(1 0 0) CuYAs2 surface in #139, thickness t = 9.6 Å by DFT-HSE06 => workfunction 4.42 eV
Ca2SCl2 in P-3m1 by HSE06+D3 => electron effective mass 0.65 m0
Ta2V2GeSi in P4mm by DFT-PBEsol => DOS near E_F (about ±0.4 eV) 0.562 states/eV per atom
Y2PtGa2, (010) film, about 8 Å thick (on the ordered crystal's own axes), with Pb for the outermost Ga by DFT-PBEsol => mean NN distance 2.687 Å, vertical distance between the top and bottom atoms 7.922 Å, substituent–host NN distance in the slab 2.857 Å
(10-10) InCuSc surface in #189, thickness t = 12.7 Å by DFT-r2SCAN => DOS near E_F (about ±0.2 eV) 0.549 states/eV per atom
YAu2 in I4/mmm, (001) surface, 17.9 Å film by DFT (LDA) => DOS near E_F (about ±0.2 eV) 0.531 states/eV per atom
(1 0 0) WTa2Zr2C5 surface in #12, thickness t = 18.4 Å by DFT-r2SCAN => E_surf 3.27 J/m2
SnIn2Pd6Sb in #25 by DFT-r2SCAN => mass density 9.748 g/cm3, mean NN distance 2.677 Å, cell parameter a 4.430 Å, b lattice parameter 5.567 Å, c-axis length 7.658 Å, avg. distance from Pd to its 11 NNs 2.857 Å
Ga8P3As5 in #160, neutral P_Ga (site 5 of 8), 48-atom supercell by HISS => computed widest band gap in the vicinity of the Fermi level 0.695 eV, computed occupied-unoccupied gap 0.695 eV
C3N in #65, neutral V_N, 32-atom supercell by sX-LDA => computed occupied-unoccupied gap 0.161 eV, net spin magnetization integrated over the cell 3 μ_B
Si3GeSn2 in P3m1, Pb substituting for Si (site 5 of 6), 1 in 18 by optB86b-vdW (remark: doubtful: it includes the strain energy of another functional's geometry) => substitutional energy 0.95 eV
HfBi2SrS6 in #146 by BEEF-vdW (remark: doubtful: it includes the strain energy of another functional's geometry) => formation energy -1.12 eV per atom
(0 1 0) Cu2RbFrTe2 surface in #8, thickness t = 8.7 Å by DFT-r2SCAN => E_surf 0.37 J/m2
(11-20) GaInAg2Y4 surface in #166, thickness t = 10.2 Å by r2SCAN+D3(BJ)-ATM => workfunction 3.62 eV
AlGa5P3As3 in #156, neutral V_As (site 2 of 3), 36-atom supercell by DFT-PBEsol (remark: doubtful) => net spin magnetization integrated over the cell 0.500 μ_B, max. atomic spin moment m_s 0.051 μ_B
monteponite (CdO), Lu_Cd, 25% Lu-doped by rMS-RPBEl => DOS near E_F (about ±0.4 eV) 0.102 states/eV per atom
InAg3La3 in #2, neutral La_i, pure-element reservoirs, 28-atom supercell by DFT-r2SCAN => E_form 0.65 eV
Sn2RhCo2Sc2 in #8 by DFT-HSE06 => DOS near E_F (about ±0.4 eV) 0.384 states/eV per atom, mixing enthalpy with respect to R3m Sc2Rh3Sn2 and R3m Sc2Co3Sn2 19.05 meV per atom
Ga3PdSr2 in #187 by DFT (LDA) => computed bandgap energy 0.00 eV
Cu2ZnGeTe4 in I-42m, Nb substituting for Ge, 1 in 5 by DFT-HSE06 (remark: doubtful) => computed widest band gap in the vicinity of the Fermi level 0.819 eV, computed occupied-unoccupied gap 0.819 eV
Bi2RuO6 in #12, S_Bi (8-fold site), 1 of 8 replaced by BEEF-vdW (remark: doubtful: it includes the strain energy of another functional's geometry) => substitutional energy 1.10 eV
Ni7Pd in #166 by DFT-PBEsol => cell parameter a 2.512 Å, c-axis length 48.46 Å, mass density 9.727 g/cm3, mean NN distance 2.447 Å, shortest interatomic distance 2.433 Å
(11-20) CoFe3Mn3 surface in #160, thickness t = 4.9 Å by DFT-r2SCAN (remark: not the ground state; doubtful) => workfunction 3.89 eV
A15 PbNb3 by DFT (LDA) => computed bandgap energy 0.00 eV; vs measured: band gap 0 eV (A15, a metal, no gap)
MgSiO3 post-perovskite, Cr_Si, 25% Cr-doped by DD-PBE0 => computed widest band gap in the vicinity of the Fermi level 3.887 eV, computed occupied-unoccupied gap 3.887 eV, net spin magnetization integrated over the cell 2 μ_B, max. atomic spin moment m_s 1.813 μ_B; vs measured: undoped MgSiO3 (enstatite, Pbca): band gap 8.8 eV (300 K, normal-incidence specular reflectance)
Nb3TaC3 in Cmcm by DFT-r2SCAN => DOS near E_F (about ±0.4 eV) 0.434 states/eV per atom
Ag2HgGeS4 in I-4 by rSCAN (remark: doubtful: it includes the strain energy of another functional's geometry) => formation energy -0.32 eV per atom
NiC4N2H8O4 in #12, nanosheet, 2-layer stack by r2SCAN+rVV10 => hole effective mass m_h* harmonically averaged over directions 1.023 m0, max. atomic spin moment m_s 1.674 μ_B
WZr2Si2 in #127 by DFT-PBEsol => DOS near E_F (about ±0.4 eV) 0.377 states/eV per atom
(1 0 0) CuLi5O4 surface in #12, thickness t = 8.9 Å by WC => ionization potential 5.44 eV
MoRu2Co in Pmm2 by DFT-HSE06 => volume per atom 12.9 Å³/atom
WAlC2 in P3m1, neutral C-on-Al antisite, 36-atom cell, from the pure elements by DFT-r2SCAN => E_form 4.01 eV